Calculated properties

surface step CH3N(C)CH2CN(CH3)CH3* + O* → CH3N(C)CH2CN(CH2)CH3* + OH* on the (111) face of nickel
functional: rev-vdW-DF2
remark: this method missed its lab check
activation energy Ea (reference: reactants adsorbed separately): 1.42 eV

amorphous InGaZnO4 (cooled at 3 K/ps), O atom (bonded to 2 Ga and 1 Zn; 3.04 Å from the defect) at an O vacancy holding one H (charge +1; as H on metal; the missing O was bonded to 1 Ga and 3 Zn; nearest metals Ga at 1.8 Å, Zn at 1.9 Å, Zn at 2.9 Å, Zn at 3.1 Å and Ga at 3.3 Å)
functional: r2SCAN
remark: not checked against measurements; a learned potential made the glass; includes a lasting rearrangement of the glass; without the cell's charged background, about 0.2 eV higher per unit of positive charge; with the core hole its sign may differ
initial-state O 1s core-level binding energy shift relative to the O average in the defect-free film: -0.37 eV
initial-state O 1s core-level shift (CLS) from the same atom's binding energy in the pristine structure: 0.02 eV

one H2 molecule interacting with a free-standing graphene sheet with a ring hexavacancy whose 6 edge atoms are each bonded to one H atom
functional: HSE06-D3(BJ) on r2SCAN+rVV10 geometries
remark: r2SCAN+rVV10 missed its lab check on the few such cases measured
physical adsorption energy (negative = energetically favorable): -0.083 eV

monoclinic HfO2 (space group P21/c), W on Hf's site, charge 0, spin 1, about C1 symmetry, nucleus: Hf with 7 O at 2.04 to 2.25 Å, 3.4 Å from the atom with the most spin
functional: HSE06
remark: hardly checked against measurements for such a metal; the isotropic part lacks core polarization
isotropic hyperfine coupling constant of ¹⁷⁷Hf: 6.03 MHz
axial part (A∥ − A_iso)/2 of the ¹⁷⁷Hf hyperfine tensor: 0.23 MHz

amorphous In-Ga-Zn oxide (In:Ga:Zn = 2:1:1), In atom (neighbours O at 2.13, 2.20, 2.22, 2.33 and 2.34 Å; H at 1.75 Å; nearest metal Zn at 3.03 Å; 1.75 Å from the defect) at interstitial H (charge -1; as H on metal; nearest metals In at 1.8 Å, Ga at 2.6 Å, Zn at 2.7 Å, Zn at 2.7 Å and In at 2.7 Å)
functional: r2SCAN ΔSCF
remark: not checked against measurements; a learned potential made the glass; usually not the lowest form at this charge; includes a lasting rearrangement of the glass; without the cell's charged background, about 0.2 eV higher per unit of positive charge
In 3d core-level shift (CLS) from the mean In binding energy in the pristine film: -0.28 eV

CoSi2 (space group Fm-3m), fluorite-type structure, under a constant hydrostatic tension of 2 GPa, in tension along [111], other stresses relaxed, stress and strain counted from the hydrostatic state
functional: r2SCAN
remark: the structure may change to another form before the highest stress
ρv² of the slowest elastic wave at 17.5% elongation: 32.4 GPa
ρv² of the slowest elastic wave at 22.5% elongation: 32.4 GPa

Ge-site-doped SiGe (F-43m) with 7.3×10²⁰ B atoms per cm³ (3.12% of that sublattice), ordered alloy phase, periodic dopants in the neutral charge state, undoped r2SCAN lattice vectors, spin-orbit effects omitted
functional: TASK on r2SCAN geometries
remark: the same calculation in HSE06 missed its lab check
calculated shift in band-gap energy when the undoped host is given as many holes, balanced by a uniform negative background charge: 0.018 eV
hole effective mass from the plasma frequency (undoped host in jellium, same p): 0.294 m₀
unscreened plasmon energy of the undoped host at matched hole density in a homogeneous neutralizing background: 1.85 eV

Ru(Me-amd)2(CO)2 adsorbed on Ru(0001) precovered with 12.6 Si per nm², 1.59 nm² cell, Me-amd: N,N'-dimethylacetamidinate
functional: rev-vdW-DF2
remark: the surface itself rearranges; an adsorbed state may be short-lived; the layer has a lower arrangement that the search missed; the search may have missed a lower arrangement of the layer
max. Ru-N bond length (adsorbate): 2.15 angstrom
max. C-N bond length (adsorbate): 1.44 angstrom
C–C bond length in the adsorbate: 1.50 angstrom
Ru–C bond length in the adsorbate: 1.86 angstrom
C–O bond length in the adsorbate: 1.16 angstrom

LiCa2Si3 (space group Pnnm, orthorhombic), at the r2SCAN equilibrium geometry, lattice constants ordered c < a < b
functional: r2SCAN + Boltzmann transport with a constant relaxation time
remark: this method missed its lab check on Hall coefficients for a constant mean free path; so anisotropic that a polycrystal's value can lie far from the mean; numerically unsure, as it hardly conducts in one direction
low-field ordinary Hall constant at 295 K for a field applied along the a direction (positive if hole-like): 5.70 ×10⁻¹⁰ m³/C
initial slope dρ_H/dB of the ordinary Hall resistivity for B ∥ b at 295 K (negative if electron-like): 11.7 ×10⁻¹⁰ m³/C
ordinary part of the weak-field Hall coefficient at 295 K for H//c (RH < 0 if electron-like): 14.8 ×10⁻¹⁰ m³/C
ordinary Hall effect (OHE) coefficient averaged over orientations at 295 K (weak field, negative for electrons): 10.7 ×10⁻¹⁰ m³/C

reaction of RhF6 with N2H4 to form Rh(NH2NH)F5 and HF in the gas phase
functional: ωB97M-V//ωB97X-D3(BJ)
remark: this method missed its lab check on activation energies
ΔH‡ for the quartet channel at T = 298 K referenced to the isolated reactants: -196.3 kJ mol⁻¹

180° wall between polar domains on the (10-10) plane of wurtzite MgSe, IDB* running along the zigzag direction
functional: r2SCAN+rVV10
remark: not checked against measurements; small changes of the gap are unreliable
calculated band-gap energy (of a single domain, on the supercell's k-mesh): 3.33 eV
calculated band-gap energy (with the walls, on the supercell's k-mesh): 3.29 eV
upward shift of the valence band top from its single-domain position: 0.06 eV
CBM relative to the single-domain CBM: 0.01 eV

gaseous hexafluoroacetylacetone (enol) (Hhfac), C atom (bonded to 3 F and C; C-F 1.34 Å, C-C 1.52 Å), isolated molecule
functional: r2SCAN on r2SCAN+rVV10 geometries
C Bader charge (ground state): 1.90 e
net Bader charge of the core-ionized carbon atom, core-hole charge included: 0.87 e

[Cu(SO4)(H2O)3]⁻(aq), roughly tetrahedral, singlet, ligand bound by 1 sulfuryl O; ligand, in any protonation state: sulfate
functional: B3LYP-D4/C-PCM with no outer waters
largest harmonic vibrational wave number ν̃: 3822 cm-1

amorphous Si3N4 with 4.3 NH2 and 4.3 NH per 100 Å² of surface, reaction N-H* + Ru(tmm)(CO)3 → N-Ru(CO)3(tmm·H)* (Ru(tmm)(CO)3 = tricarbonyl(trimethylenemethane)ruthenium), at a gas pressure of 10 Pa, in a 1.16 nm² simulation cell
functional: transition-state theory on ωB97M-V//r2SCAN+rVV10
remark: r2SCAN+rVV10 missed its lab check on sticking probabilities; its edge-sharing tetrahedra may be unusually reactive; one patch of a glass that a learned potential made; the adsorbed and transition states count from slightly different forms of the surface; the reference surface relaxed to a lower form; the saddle may be that of another motion; the slab has a lower form; with estimated vibrations
Arrhenius activation energy Ea with the adsorbed state as initial state, T = 250 °C: 1.24 eV
log10 of the surface reaction rate constant relative to the adsorbed state, k in s⁻¹, T = 250 °C: 0.7
log10 of the forward rate per site in s⁻¹ at 250 °C, ignoring the reverse reaction: -6.3

amorphous In-Zn oxide (In:Zn = 1:1), O atom (bonded to 3 In and 1 Zn; to 2 In and 1 Zn without the defect; 2.63 Å from the defect) at interstitial H (charge -1; as H on metal; nearest metals Zn at 1.6 Å, Zn at 1.8 Å, In at 2.6 Å, In at 2.8 Å and Zn at 3.2 Å)
functional: HSE06 on r2SCAN geometries
remark: such values missed their lab check; a learned potential made the glass; usually not the lowest form at this charge; includes a lasting rearrangement of the glass
¹⁷O NMR quadrupolar coupling parameter C_Q: -2.30 MHz

reaction AlH(dmap)* → Al(dmap)* + H* on Al-terminated θ-CuAl2(001), dmap: 1-dimethylamino-2-propoxide
functional: harmonic transition-state theory on optB88-vdW//rev-vdW-DF2
remark: the same calculation in rev-vdW-DF2 missed its lab check on barriers; the saddle has no imaginary mode on a rigid slab; the surface itself rearranges
log10 k_fwd (s⁻¹) at 200 °C: 6.9
log10 k_fwd (s⁻¹) at 300 °C: 7.9
log10 k_fwd (s⁻¹) at 400 °C: 8.6
300 °C reverse rate constant per site at unit coverages, log10(k/s⁻¹): 10.3

wurtzite GaN (space group P63mc, hexagonal), Ca-H pair (Ca_Ga–H_i), spin-polarized, total moment 1 μB at charge state +1 and 0 μB at charge state 0
functional: DD-r2SCAN
mass-weighted lattice relaxation ΔQ between the +1 and 0 charge states: 1.95 amu^½ Å
largest shift in atomic position between the relaxed +1 and 0 charge states: 0.15 angstrom

an isolated pair of neutral Al and Y atoms, lowest electronic state found
functional: scalar-relativistic r2SCAN
highest occupied one-electron energy level at an internuclear separation of 1.8 Å: -3.20 eV
highest occupied one-electron energy level at an internuclear separation of 2 Å: -3.64 eV
highest occupied one-electron energy level at an internuclear separation of 2.2 Å: -3.38 eV
highest occupied one-electron energy level at an internuclear separation of 2.4 Å: -3.82 eV

reaction of [Mn(H2O)6]²⁺ with C3H4N2 in water to give [Mn(C3H4N2)(H2O)5]²⁺ and H2O, ligand, in any protonation state: imidazole
functional: ωB97M-V/C-PCM//B3LYP-D4 with no outer waters
remark: the same calculation in ωB97M-V/SMD missed its lab check
log₁₀ K_bind (25 °C): 4.5

gaseous TiF3Cl⁻, doublet, anion of: chlorotrifluorotitanium
functional: ωB97X-D3(BJ)
highest F Hirshfeld spin population: 0.03
Hirshfeld spin population on the Cl atom: 0.03

PF3* → PF2* + F* on Ru/Si-terminated RuSi(110) with the CsCl structure
functional: optB88-vdW//rev-vdW-DF2
remark: the same calculation in rev-vdW-DF2 missed its lab check
energy barrier for the surface reaction from the adsorbed initial state: 1.08 eV
transition-state level on the energy profile, with the gas-phase reactant as zero: -0.45 eV

amorphous oxide with a metal composition of In:Ga:Zn = 1:2:1, Ga atom (bonded to 4 O at 1.83 to 1.88 Å) (the lower in coupling of 2 such), pristine, quenched model 4
functional: r2SCAN with semicore states
remark: such values missed their lab check; a learned potential made the glass
⁷¹Ga QCC (C_Q): 12.6 MHz

c-Si, Fe-H pair (Fe_i–H_i), N↑ − N↓ equivalent to 3 μB at q = +2 and 2 μB at q = +1, higher-lying local minimum at q = +2
functional: HISS
remark: such values missed their lab check
vertical optical emission energy, conduction band to defect, charge +2 before capture: 0.63 eV
E_opt (vertical), electron photoionization to the conduction band from charge +1: 1.34 eV
vertical photoluminescence energy for hole capture at charge +1: 0.08 eV
vertical hole photoionization energy of the defect in charge state +2: 0.80 eV

α-quartz SiO2 (space group P3221), B on Si's site next to Zr on Si's site, charge -1, atom: Zr with 4 O at 1.89 to 1.97 Å, part of the defect
functional: HSE06 ΔSCF on r2SCAN geometries
remark: such values missed their lab check, which had only other elements
Zr 3d core-level binding energy shift relative to substitutional Zr on the Si site in charge state 0: -1.20 eV

gas-phase ligand-exchange reaction MoO2I2 + SiH(CH3)3 → MoH(O)2I + SiI(CH3)3
functional: ωB97X-D3(BJ)
d(Mo-I) for the reacting bond of reactant 1: 2.57 angstrom
Mo-I Mayer BO (reacting bond, reactant 1): 1.12
first reactant's Hirshfeld charge on molybdenum: 0.75 e
length of the silicon–hydrogen bond that reacts in the second reactant: 1.49 angstrom
Mayer's bond order for the reacting silicon-hydrogen bond in the second-listed reactant: 0.94
charge on the silicon centre in the second reactant by Hirshfeld partitioning: 0.36 e

cation–anion codoped Pca2₁ HfO2 (Y on 12.5% of cation sites, F on 6.25% of anion sites), σ = 0, Hf28Y4O60F4 SQS (one configuration), lowest path found for P reversal of 32 f.u., no constraint on the path
functional: r2SCAN
remark: not checked against measurements
polarization reversal barrier: 61.5 meV per formula unit

reaction TaI5(g) + 14 AlH(CH3)2(g) → Al3Ta(s) + 15/2 Al(CH3)3(g) + 2 Al(CH3)2I(g) + 3/2 Al(CH3)I2(g) + 7 H2(g)
functional: optB88-vdW//rev-vdW-DF2
remark: this method missed its lab check, putting depositions too far uphill
reaction energy (electronic): -8.59 eV
thermodynamic driving force as ΔG of reaction at 200 °C, each gas at 1 bar: -8.84 eV
thermodynamic driving force as ΔG of reaction at 300 °C, each gas at 1 bar: -8.96 eV
thermodynamic driving force as ΔG of reaction at 400 °C, each gas at 1 bar: -9.07 eV

reactant complex of the gas-phase reaction Ru(C2H5)Cp(CO) + Si(NH2)4 → RuH(NHSi(NH2)3)(C2H5)Cp(CO), singlet; second reactant: a molecular model of an amino group; surface modeled: silicon nitride
functional: PBE0-D3(BJ)//ωB97X-D3(BJ)
remark: not checked against measurements
enthalpy change from the free reactants at 298 K: -59.1 kJ mol⁻¹

wurtzite ZnO (space group P63mc, hexagonal), diffusion of Zn-site In via Zn vacancies, path: the lowest for long-range travel within one plane, charge -1
functional: PBEsol
remark: not checked against measurements
diffusion energy barrier: 1.13 eV

orthorhombic Hf0.5Zr0.5O2(100) on amorphous Al2O3, Al atom (bonded to 5 O at 1.80 to 1.91 Å; 3.9 Å into the amorphous Al2O3 from the interface) in a stack
functional: PBEsol ΔSCF on HSE06 geometries
remark: atoms' shifts narrowly missed their lab check; one small model of the interface; the alloy is an ordered stand-in; the frozen core made Al's shifts 12% off in test molecules
ΔBE(Al 2p) vs. the amorphous Al2O3 interior mean: -0.27 eV
Al 2p BE shift due to initial-state effects, relative to the average BE inside the a-Al2O3 layer: -0.27 eV
final-state contribution to the Al 2p core-level shift relative to the mean line inside the amorphous Al2O3: 0.00 eV

rutile SnO2 (space group P42/mnm), Hf on Sn's site, in its lowest form at each charge
functional: HSE06
remark: not checked against measurements
lowest principal elastic dipole moment at charge 0 (positive sign: defect expands the lattice): 1.8 eV
intermediate eigenvalue of the elastic dipole tensor in charge state 0 (positive for lattice expansion): 3.0 eV
largest principal value of the elastic dipole tensor in charge state 0 (positive for lattice expansion): 3.1 eV

V + Ni system (two neutral atoms in free space), zero of energy at infinitely separated atoms, lowest electronic state obtained
functional: scalar-relativistic PBE0
remark: not checked against measurements
two-body interaction energy at 0.2 Å separation: 11725.5 eV
two-body interaction energy at 0.25 Å separation: 7110.9 eV
two-body interaction energy at 0.3 Å separation: 4564.0 eV
two-body interaction energy at 0.35 Å separation: 3092.6 eV
two-body interaction energy at 0.4 Å separation: 2193.5 eV
two-body interaction energy at 0.45 Å separation: 1573.7 eV